{"compound": "diamond-cubic Ge", "space_group": "Fd-3m", "system": "substitutional S impurity (SGe), at the measured lattice, charge +1, Td symmetry", "method": "PBEsol", "remark": "the cell may be too small", "S–Ge separation averaged over 4 neighbours of the defect's sulfur atom (64-site supercell, single-k-point sampling) [Å]": 2.509}